Relaxed structures from a DFT study of Be on C's site next to Mg on C's site in C (Fd-3m)

They can include metastable forms and reference structures, such as a clean host or a free molecule. Learned potentials proposed many of the starting structures, and made any amorphous part.

A periodic cell (BeC254Mg, net moment 2 μB), relaxed in DD-r2SCAN (17.3% exact exchange):
256
Lattice="-7.0916 7.0916 7.0916 7.0916 -7.0916 7.0916 7.0916 7.0916 -7.0916" pbc="T T T"
C 6.203 6.202 -6.2
C 7.09 5.318 -5.316
C 5.317 7.091 -5.316
C 6.203 4.431 -4.431
C 4.432 6.205 -4.431
C 3.547 3.546 -3.547
C 7.088 3.546 -3.545
C 5.318 5.318 -3.546
C 3.548 7.095 -3.546
C 2.663 2.661 -2.658
C 4.432 4.43 -2.662
C 7.969 4.435 -2.657
C 2.664 6.21 -2.662
C 6.203 6.206 -2.661
C 4.432 7.979 -2.661
C 2.659 9.75 -2.66
C 9.728 2.666 -2.642
C 3.547 1.773 -1.772
C 7.087 1.773 -1.771
C 5.318 3.542 -1.776
C 8.842 3.549 -1.754
C 1.781 3.552 -1.771
C 3.547 5.316 -1.778
C 7.087 5.319 -1.774
C 5.317 7.09 -1.776
C 3.545 8.864 -1.775
C 1.772 10.635 -1.773
C 10.612 1.763 -1.748
C 2.663 0.887 -0.883
C 6.203 0.888 -0.887
C 9.73 0.889 -0.868
C 0.91 2.667 -0.862
C 4.432 2.658 -0.886
C 7.966 2.659 -0.876
C 2.663 4.433 -0.886
C 6.202 4.426 -0.891
C 0.886 6.208 -0.886
C 4.432 6.195 -0.898
C 2.655 7.976 -0.894
C 0.002 -0.003 0.007
C 3.547 0.001 0.001
C 7.09 0.004 0
C 10.63 -0.002 0.009
C 1.784 1.775 0.012
C 5.317 1.773 0.001
C 8.852 1.772 0.012
C 3.547 3.545 0.001
C 7.085 3.543 0.003
C 0.001 3.552 0.009
C 1.771 5.316 -0.001
C 5.318 5.307 -0.011
C 3.542 7.073 -0.021
C 1.754 8.864 -0.017
C -0.002 10.635 0.001
C 2.66 -0.887 0.889
C 6.206 -0.879 0.884
C 9.749 -0.887 0.891
C 0.889 0.887 0.891
C 4.432 0.887 0.888
C 7.972 0.889 0.893
C 11.521 0.885 0.891
C -0.887 2.661 0.891
C 2.665 2.659 0.893
C 6.201 2.658 0.889
C 9.748 2.659 0.89
C 0.885 4.433 0.891
C 4.432 4.429 0.885
C 7.977 4.428 0.886
C -0.89 6.21 0.893
C 2.655 6.199 0.884
C 6.202 6.186 0.867
C 0.878 7.976 0.884
C 4.425 7.961 0.865
C 2.647 9.743 0.876
C -0.888 9.75 0.888
C 0.886 11.522 0.889
C 5.328 7.067 1.748
C 3.432 8.764 1.661
C 3.548 -1.772 1.776
C 7.109 -1.752 1.77
C 10.638 -1.774 1.775
C 1.772 0.001 1.775
C 5.318 0.003 1.773
C 8.866 0.006 1.776
C -0.001 1.773 1.775
C 3.548 1.773 1.776
C 7.088 1.773 1.776
C 10.636 1.774 1.775
C -1.775 3.546 1.775
C 1.773 3.545 1.775
C 5.317 3.543 1.773
C 8.864 3.544 1.774
C -0.007 5.316 1.776
C 3.544 5.315 1.772
C 7.093 5.309 1.767
C -1.774 7.095 1.776
C 1.751 7.073 1.77
C -0.004 8.864 1.773
C -1.774 10.634 1.776
C 1.771 10.634 1.776
C 9.753 -2.658 2.66
C 2.647 -2.648 2.667
C 6.222 -2.638 2.653
C 0.878 -0.879 2.661
C 4.431 -0.884 2.66
C 7.987 -0.875 2.66
C -0.889 0.888 2.661
C 2.659 0.887 2.661
C 6.203 0.888 2.661
C 9.752 0.889 2.661
C -2.66 2.658 2.661
C 0.885 2.658 2.66
C 4.432 2.658 2.661
C 7.977 2.658 2.66
C -0.89 4.43 2.661
C 2.656 4.429 2.66
C 6.205 4.428 2.658
C -2.66 6.205 2.66
C 0.874 6.195 2.66
C 4.43 6.2 2.658
C -0.889 7.979 2.661
C 2.637 7.961 2.653
C -2.659 9.75 2.661
C 0.882 9.751 2.66
Mg 4.766 9.416 2.994
C 1.754 -1.755 3.547
C 5.317 -1.764 3.546
C 8.875 -1.761 3.547
C -0.005 0.004 3.546
C 3.545 0.003 3.547
C 7.092 0.004 3.546
C -1.774 1.773 3.546
C 1.772 1.773 3.545
C 5.317 1.773 3.546
C 8.864 1.773 3.546
C -3.544 3.543 3.546
C -0.004 3.542 3.546
C 3.545 3.543 3.545
C 7.091 3.544 3.546
C -1.775 5.318 3.546
C 1.76 5.307 3.547
C 5.315 5.311 3.543
C -3.545 7.091 3.546
C -0.005 7.09 3.546
C -1.774 8.865 3.546
C 1.763 8.865 3.546
C 7.115 -3.521 3.556
C 3.432 -3.433 3.647
C 3.52 7.067 3.556
C 4.425 -2.638 4.45
C 7.996 -2.639 4.43
C 2.655 -0.879 4.435
C 6.205 -0.882 4.434
C 0.885 0.888 4.431
C 4.432 0.888 4.432
C 7.976 0.888 4.431
C -0.888 2.658 4.431
C 2.661 2.658 4.43
C 6.203 2.658 4.431
C -2.66 4.431 4.432
C 0.881 4.426 4.43
C 4.429 4.428 4.433
C 7.981 4.428 4.432
C -4.429 6.202 4.432
C -0.889 6.206 4.431
C 2.638 6.187 4.43
C 6.204 6.182 4.433
C -2.659 7.98 4.431
C 0.881 7.977 4.434
C -0.889 9.75 4.432
C 6.265 -4.339 4.493
C 4.338 7.917 4.493
C 5.328 -3.521 5.344
C 3.542 -1.752 5.337
C 7.093 -1.765 5.322
C 1.772 0.004 5.318
C 5.317 0.004 5.32
C 8.863 0.001 5.315
C 0 1.773 5.315
C 3.548 1.773 5.316
C 7.086 1.773 5.315
C -1.773 3.546 5.316
C 1.775 3.543 5.313
C 5.317 3.544 5.319
C -3.545 5.318 5.318
C -0.002 5.319 5.315
C 3.539 5.309 5.321
C 7.094 5.312 5.322
C -5.313 7.088 5.322
C -1.775 7.096 5.315
C 1.764 7.089 5.322
C 7.126 -5.29 5.355
C 5.289 7.056 5.355
C 6.204 -6.206 6.229
C 4.43 -4.431 6.21
C 2.655 -2.656 6.212
C 6.202 -2.639 6.224
C 0.886 -0.887 6.202
C 4.432 -0.875 6.215
C -0.886 0.885 6.201
C 2.664 0.889 6.201
C 6.203 0.888 6.205
C -2.66 2.659 6.203
C 0.895 2.659 6.194
C 4.432 2.658 6.205
C 7.969 2.658 6.198
C -4.431 4.43 6.206
C -0.885 4.435 6.198
C 2.658 4.428 6.206
C 6.203 4.428 6.209
C -6.205 6.203 6.207
C -2.659 6.213 6.198
C 0.882 6.205 6.206
C 4.423 6.181 6.23
C 5.315 -5.316 7.099
C 3.544 -3.545 7.096
C 1.771 -1.772 7.094
C 5.318 -1.761 7.104
C 0.002 -0.003 7.084
C 3.547 0.006 7.095
C 7.087 0.001 7.092
C -1.774 1.773 7.083
C 1.784 1.772 7.08
C 5.318 1.773 7.092
C -3.544 3.543 7.091
C 0.017 3.549 7.071
C 3.546 3.544 7.093
C -5.318 5.316 7.094
C -1.773 5.336 7.074
C 1.774 5.32 7.091
C 5.315 5.307 7.104
C 4.432 -2.658 7.982
C 2.663 -0.887 7.978
C 0.904 0.889 7.958
C 4.432 0.889 7.981
C -0.87 2.666 7.957
C 2.662 2.659 7.976
C -2.653 4.443 7.967
C 0.892 4.435 7.975
C 4.432 4.426 7.985
C 0.024 1.763 8.84
C -1.673 3.658 8.753
C 3.547 -1.774 8.866
C 1.781 -0.002 8.859
C 3.547 1.774 8.865
C 1.776 3.547 8.864
C 0.91 -0.911 9.744
C -0.827 0.826 9.658
C 2.663 0.885 9.749
C 0.89 2.661 9.75
C 2.665 -2.666 9.752
C 1.784 -1.785 10.636
C 0.035 -0.036 10.609
C 1.779 1.776 10.635
Be -1.233 1.232 11.178
C 0.909 0.886 11.525

A periodic cell (BeC254Mg, charge -1, net moment 1 μB), relaxed in DD-r2SCAN (17.3% exact exchange):
256
Lattice="-7.0916 7.0916 7.0916 7.0916 -7.0916 7.0916 7.0916 7.0916 -7.0916" pbc="T T T"
C 7.089 5.319 -5.318
C 6.203 4.432 -4.431
C 9.737 4.435 -4.409
C 7.973 6.208 -4.429
C 7.081 3.545 -3.535
C 10.642 3.538 -3.534
C 5.317 5.317 -3.547
C 8.847 5.32 -3.523
C 2.66 2.662 -2.659
C 6.2 2.664 -2.657
C 9.751 2.657 -2.653
C 4.431 4.432 -2.66
C 6.206 6.201 -2.659
C 4.439 7.955 -2.683
C 7.969 4.431 -2.647
C 3.546 1.78 -1.777
C 7.092 1.778 -1.772
C 10.638 1.768 -1.766
C 1.777 3.547 -1.768
C 5.315 3.547 -1.771
C 8.864 3.545 -1.768
C 3.545 5.317 -1.774
C 7.089 5.316 -1.767
C 5.325 7.083 -1.774
C 3.575 8.831 -1.806
C 2.659 0.893 -0.889
C 6.208 0.897 -0.892
C 9.752 0.886 -0.884
C 13.291 0.889 -0.882
C 0.887 2.661 -0.884
C 4.431 2.662 -0.887
C 7.979 2.661 -0.885
C 11.523 2.659 -0.884
C 2.661 4.431 -0.885
C 6.203 4.432 -0.884
C 4.434 6.201 -0.887
C 7.982 6.199 -0.883
C 2.66 7.957 -0.886
Be 3.034 10.128 -0.509
C 3.551 0.011 -0.008
C 7.105 0.017 0.002
C 10.636 -0.002 0.002
C 1.772 1.778 -0.001
C 5.319 1.776 -0.002
C 8.868 1.777 0.002
C 12.407 1.775 0.001
C -0.001 3.546 0
C 3.546 3.547 0
C 7.091 3.546 0.001
C 1.773 5.317 0
C 5.319 5.316 0.001
C 3.549 7.085 0.004
C 1.743 8.831 0.03
C 2.645 -0.864 0.889
C 13.294 -0.885 0.887
C 0.877 0.898 0.886
C 4.432 0.889 0.884
C 7.985 0.895 0.883
C 11.522 0.885 0.887
C 2.66 2.661 0.885
C 6.204 2.66 0.885
C 9.753 2.661 0.886
C 0.886 4.432 0.886
C 4.432 4.431 0.886
C 7.978 4.431 0.886
C 2.659 6.201 0.888
C 6.207 6.201 0.887
C 0.865 7.955 0.894
C 4.434 7.973 0.89
C 0.885 11.525 0.888
C 2.606 9.692 0.985
C 1.756 0.022 1.774
C 5.316 -0.001 1.765
C 8.861 -0.002 1.77
C 12.409 -0.002 1.771
C -0.003 1.779 1.771
C 3.546 1.776 1.772
C 7.091 1.773 1.77
C 10.637 1.772 1.771
C 1.776 3.546 1.77
C 5.316 3.546 1.77
C 8.864 3.546 1.771
C -0.001 5.317 1.772
C 3.547 5.316 1.773
C 7.091 5.317 1.771
C 1.772 7.082 1.78
C 5.32 7.087 1.776
C 3.54 8.837 1.806
C -0.007 8.863 1.778
C 1.752 10.626 1.799
C 3.43 -1.651 1.895
C 4.427 -0.878 2.668
C 7.97 -0.892 2.654
C 11.522 -0.893 2.653
C -0.886 0.886 2.655
C 2.658 0.894 2.662
C 6.201 0.884 2.656
C 9.75 0.882 2.655
C 0.891 2.662 2.654
C 4.431 2.66 2.659
C 7.974 2.66 2.655
C -0.885 4.432 2.656
C 2.663 4.432 2.657
C 6.199 4.431 2.654
C 0.887 6.201 2.659
C 4.432 6.201 2.662
C -0.89 7.98 2.658
C 2.663 7.957 2.681
C 6.208 7.968 2.666
C 4.455 9.714 2.699
C 0.87 9.754 2.679
C 10.636 -3.544 3.544
C 5.316 -1.781 3.545
C 8.861 -1.776 3.544
C -0.002 0.001 3.547
C 7.088 -0.004 3.542
C 10.639 -0.012 3.534
C -1.767 1.771 3.537
C 1.774 1.777 3.546
C 5.317 1.773 3.545
C 8.862 1.77 3.54
C 0.011 3.546 3.534
C 3.546 3.545 3.546
C 7.081 3.548 3.535
C -1.772 5.321 3.541
C 1.779 5.315 3.542
C 5.317 5.316 3.546
C 0.001 7.093 3.542
C 7.092 7.088 3.547
C -1.776 8.876 3.537
C 7.105 -3.544 3.563
C 3.547 0.016 3.563
C 3.545 7.077 3.561
C 5.316 8.834 3.579
C 1.771 8.861 3.555
C 6.208 -4.438 4.443
C 4.432 -2.662 4.435
C 7.985 -2.664 4.441
C 2.658 -0.884 4.44
C 6.201 -0.89 4.43
C 9.75 -0.891 4.428
C 0.889 0.887 4.433
C 4.431 0.894 4.44
C 7.976 0.884 4.43
C -0.868 2.664 4.415
C 2.659 2.661 4.434
C 6.201 2.66 4.429
C 9.752 2.659 4.412
C -2.658 4.436 4.428
C 0.898 4.434 4.421
C 4.431 4.431 4.434
C 7.957 4.439 4.41
C -0.884 6.212 4.423
C 2.661 6.198 4.438
C 6.202 6.203 4.435
C -2.658 7.998 4.413
C 0.886 7.978 4.435
C 4.434 7.959 4.453
C 7.092 -5.318 5.324
C 5.319 -3.548 5.322
C 3.546 -1.774 5.322
C 7.091 -1.776 5.319
C 1.774 0 5.323
C 5.317 -0.001 5.319
C 8.862 -0.006 5.316
C 0.006 1.772 5.318
C 3.546 1.777 5.323
C 7.087 1.77 5.316
C -1.747 3.54 5.296
C 1.773 3.546 5.319
C 5.317 3.545 5.319
C 8.835 3.575 5.286
C 0.019 5.319 5.299
C 3.544 5.314 5.324
C 7.084 5.324 5.318
C -3.552 5.352 5.292
C -1.776 7.125 5.288
C 1.775 7.091 5.321
C 5.315 7.083 5.33
C -2.565 2.599 6.145
C -4.485 4.53 6.146
C 2.66 -2.661 6.207
C 6.204 -2.661 6.206
C 4.431 -0.887 6.206
C 7.974 -0.891 6.206
C -0.868 0.869 6.21
C 2.659 0.888 6.207
C 6.201 0.883 6.206
C 0.884 2.662 6.208
C 4.431 2.661 6.207
C 7.96 2.66 6.206
C 2.658 4.431 6.207
C 6.202 4.433 6.205
C -0.873 4.457 6.185
C -2.636 6.245 6.169
C 0.89 6.208 6.202
C 4.431 6.199 6.212
C -1.699 5.435 6.984
C 7.081 -7.081 7.092
C 3.546 -3.546 7.093
C 1.776 -1.776 7.092
C 5.316 -1.776 7.092
C 0.011 -0.012 7.092
C 3.546 0 7.091
C 7.081 -0.011 7.094
C -1.747 1.75 7.086
C 1.773 1.773 7.092
C 5.317 1.773 7.092
C 3.544 3.546 7.092
C 7.087 3.549 7.095
C -0.007 3.55 7.096
C -5.34 5.344 7.081
C 1.77 5.318 7.092
C 5.316 5.317 7.094
Mg -2.937 4.121 7.667
C 6.203 -4.43 7.978
C 4.432 -2.66 7.977
C 2.663 -0.889 7.978
C 6.199 -0.892 7.977
C 0.898 0.875 7.98
C 4.431 0.888 7.977
C -0.873 2.639 8.003
C 2.658 2.661 7.977
C 6.202 2.659 7.979
C 0.88 4.432 7.978
C 4.43 4.431 7.977
C -0.886 6.216 7.954
C 2.657 6.203 7.978
C 5.319 -3.545 8.863
C 3.547 -1.773 8.862
C 1.779 -0.004 8.861
C 5.317 0 8.862
C 0.019 1.753 8.865
C 3.544 1.778 8.86
C 1.77 3.546 8.864
C 5.316 3.548 8.863
C -0.015 5.311 8.857
C 3.544 5.316 8.862
C -1.699 3.438 8.982
C 4.434 -4.433 9.747
C 2.659 -2.658 9.747
C 0.887 -0.887 9.747
C 4.432 -0.884 9.747
C 2.661 0.892 9.744
C 4.431 2.666 9.745
C 2.657 4.431 9.749
C 0.89 2.656 9.754
C -0.886 4.408 9.762
C 3.549 -3.542 10.631
C 1.772 -1.766 10.628
C 3.545 0.015 10.623
C 1.775 1.775 10.637
C 2.663 -0.865 11.503
C 0.886 0.889 11.524
C 1.771 0.009 12.407
C 0.87 -0.867 13.3

A periodic cell (BeC254Mg, charge -2), relaxed in DD-r2SCAN (17.3% exact exchange):
256
Lattice="-7.0916 7.0916 7.0916 7.0916 -7.0916 7.0916 7.0916 7.0916 -7.0916" pbc="T T T"
C 6.205 6.207 -6.205
C 7.092 5.32 -5.32
C 4.434 6.206 -4.435
C 5.327 5.317 -3.555
C 7.091 3.548 -3.546
C 8.861 5.32 -3.547
C 6.207 2.661 -2.657
C 9.746 2.666 -2.655
C 4.451 4.426 -2.679
C 7.977 4.434 -2.659
C 6.207 6.206 -2.663
C 4.433 7.981 -2.661
C 7.094 1.781 -1.762
C 10.632 1.774 -1.771
C 5.325 3.54 -1.773
C 8.863 3.551 -1.769
C 3.572 5.288 -1.8
C 7.091 5.319 -1.772
C 5.321 7.094 -1.774
C 3.546 8.869 -1.774
C 1.772 10.639 -1.772
C 2.657 0.884 -0.885
C 6.21 0.883 -0.882
C 9.748 0.885 -0.884
C 4.449 2.64 -0.881
C 7.977 2.665 -0.88
C 11.515 2.657 -0.891
C 2.712 4.331 -0.94
C 6.207 4.431 -0.886
C 4.447 6.204 -0.884
C 7.978 6.203 -0.884
C 2.656 7.994 -0.884
C 2.656 11.525 -0.884
Be 2.247 5.795 -0.475
C -0.001 0 0
C 1.771 1.771 0.001
C 5.33 1.759 0.001
C 8.864 1.774 0.002
C 12.394 1.758 0.004
C 3.567 3.514 -0.004
C 7.093 3.547 0.003
C 5.322 5.315 0.004
C 8.863 5.318 0.001
C 3.572 7.119 0.031
C 1.767 8.869 0.004
C 0 10.64 0.003
C 1.771 12.411 0.001
Mg 1.144 4.692 0.627
C 2.657 -0.887 0.886
C 0.887 0.89 0.885
C 4.448 0.868 0.89
C 7.978 0.886 0.887
C 11.514 0.879 0.882
C 2.688 2.631 0.914
C 6.207 2.657 0.888
C 9.751 2.661 0.886
C 4.433 4.429 0.89
C 7.978 4.433 0.887
C 6.207 6.205 0.888
C 0.882 7.98 0.89
C 4.451 7.999 0.893
C 2.658 9.754 0.888
C 0.885 11.525 0.887
C 2.712 6.259 0.989
C 10.636 -1.772 1.772
C 1.772 0 1.773
C 5.325 -0.01 1.77
C 8.863 0 1.772
C 12.41 0.003 1.771
C 3.572 1.744 1.77
C 0.008 1.786 1.764
C 7.092 1.773 1.772
C 10.638 1.775 1.771
C 5.321 3.544 1.776
C 8.864 3.548 1.771
C -1.762 3.555 1.764
C 3.567 5.324 1.805
C 7.093 5.316 1.772
C 1.776 7.115 1.805
C 5.325 7.092 1.779
C -0.004 8.869 1.776
C 3.545 8.873 1.779
C 1.769 10.64 1.772
C 1.897 3.446 1.874
C -0.102 5.445 1.874
C 0.886 -0.885 2.658
C 4.427 -0.89 2.653
C 7.976 -0.886 2.657
C -0.881 0.895 2.653
C 2.663 0.879 2.663
C 6.205 0.885 2.657
C 9.75 0.89 2.656
C -2.653 2.666 2.653
C 0.914 2.658 2.662
C 4.441 2.654 2.665
C 7.978 2.665 2.655
C 2.688 4.405 2.689
C 6.207 4.432 2.662
C -0.89 4.462 2.662
C 0.858 6.236 2.689
C 4.449 6.2 2.68
C 7.977 6.2 2.655
C -0.894 7.988 2.665
C 2.653 7.996 2.68
C 0.884 9.755 2.662
C -0.883 11.526 2.655
C 2.652 11.524 2.655
C 5.304 -1.773 3.533
C 8.859 -1.777 3.542
C 0.001 0.003 3.545
C 3.543 -0.003 3.546
C 7.084 0.001 3.539
C 10.638 0.002 3.543
C -1.769 1.778 3.541
C 5.321 1.772 3.548
C 8.861 1.783 3.536
C -3.545 3.548 3.545
C 7.092 3.547 3.546
C 0.008 3.555 3.534
C 1.771 5.318 3.548
C 8.864 5.317 3.545
C 7.094 7.081 3.539
C -1.776 8.869 3.548
C 5.316 8.863 3.542
C 3.534 10.641 3.539
C 1.768 1.758 3.561
C 3.572 3.55 3.576
C -1.79 5.316 3.561
C 5.33 5.319 3.56
C 0.002 7.12 3.576
C 3.546 7.094 3.554
C 1.771 8.878 3.56
C 4.412 -2.662 4.416
C 7.974 -2.662 4.431
C 2.656 -0.888 4.434
C 6.184 -0.891 4.415
C 9.748 -0.888 4.417
C 0.89 0.879 4.441
C 4.428 0.886 4.433
C 7.97 0.907 4.413
C -0.881 2.666 4.425
C 2.663 2.657 4.44
C 6.205 2.663 4.435
C 9.75 2.663 4.429
C -2.669 4.437 4.441
C 0.887 4.434 4.429
C 7.978 4.433 4.433
C -0.891 6.21 4.44
C 2.657 6.204 4.435
C 6.21 6.201 4.437
C -2.661 7.976 4.433
C 4.43 7.978 4.435
C 4.448 4.43 4.451
C 0.882 7.996 4.451
C 8.868 -3.577 5.296
C 5.288 -3.542 5.291
C 3.54 -1.773 5.317
C 7.058 -1.768 5.296
C 1.769 -0.004 5.324
C 5.309 0.002 5.318
C 8.832 0.028 5.292
C 0.001 1.775 5.317
C 3.543 1.774 5.323
C 7.084 1.781 5.319
C -1.773 3.548 5.317
C 1.772 3.547 5.319
C 5.325 3.55 5.33
C -3.552 5.317 5.324
C -0.001 5.32 5.319
C 3.547 5.319 5.324
C 7.095 5.319 5.323
C -1.774 7.09 5.323
C 1.771 7.094 5.324
C 5.318 7.088 5.321
C -3.546 8.857 5.318
C 7.949 -4.461 6.175
C 2.657 -2.658 6.207
C 6.175 -2.687 6.175
C 4.429 -0.887 6.207
C 7.875 -0.832 6.152
C -0.884 0.89 6.205
C 2.656 0.885 6.207
C 6.184 0.905 6.211
C -2.657 2.663 6.205
C 0.886 2.661 6.204
C 4.427 2.666 6.21
C 7.976 2.663 6.206
C -0.886 4.433 6.204
C 2.657 4.434 6.206
C 6.209 4.433 6.211
C -6.205 6.205 6.207
C -2.662 6.204 6.207
C 0.886 6.204 6.206
C 4.43 6.204 6.207
C 6.201 7.971 6.201
C 6.99 -3.646 6.967
C 3.544 -3.545 7.091
C 5.315 -1.773 7.093
C 0 0 7.092
C 3.54 0.003 7.092
C 7.058 0.023 7.087
C -1.764 1.783 7.094
C 1.77 1.774 7.091
C 5.304 1.786 7.093
C -3.547 3.547 7.092
C 0.001 3.548 7.091
C 3.541 3.551 7.092
C -1.773 5.317 7.091
C 1.771 5.318 7.092
C 5.318 5.32 7.094
C -3.545 7.088 7.092
C 0.003 7.088 7.092
C 3.54 7.087 7.094
C 6.202 -4.434 7.949
C 4.434 -2.657 7.977
C 2.657 -0.887 7.977
C 6.175 -0.856 8.006
C 0.885 0.886 7.977
C 4.412 0.904 7.982
C -0.883 2.665 7.977
C 2.652 2.665 7.978
C 6.202 2.663 7.979
C -2.661 4.433 7.977
C 0.885 4.433 7.977
C 4.43 4.434 7.978
C -0.883 6.2 7.978
C 2.656 6.203 7.977
C 3.544 -1.772 8.864
C 1.771 -0.004 8.861
C 5.288 0.028 8.862
C 0 1.773 8.863
C 3.534 1.781 8.861
C -1.774 3.547 8.863
C 1.769 3.547 8.863
C 5.318 3.548 8.864
C -3.551 5.319 8.861
C 0 5.316 8.863
C -0.885 0.885 9.75
C 2.654 0.883 9.745
C -2.663 2.663 9.75
C 0.884 2.657 9.748
C 4.429 2.661 9.748
C -0.89 4.432 9.748
C 2.658 4.431 9.749
C 2.659 -2.658 9.75
C 4.423 -0.882 9.754
C 3.541 -0.001 10.637
C 1.771 1.759 10.625
C -0.004 3.544 10.634
C 3.545 3.54 10.63
C 2.656 -0.888 11.526
C 0.882 0.868 11.507
C 2.653 2.64 11.506
C -0.894 2.654 11.514
C 1.771 -0.004 12.408
C 0.002 1.744 12.383
